{"compound": "Ta2GaAl", "space_group": "Pmmm", "system": "-2.25% biaxial strain in the (001) plane", "method": "PW91", "density of states within about 0.2 eV of the Fermi energy [states/eV per atom]": 0.398, "⟨vF⟩ [10⁵ m/s]": 5.714}